DFT results

PET-OMAD-S (machine-learned potential) predicts that Hg substituting for Cu in chalcopyrite CuGaS2 in I-42d (1 in 8) has an energy of substitution of 1.31 eV.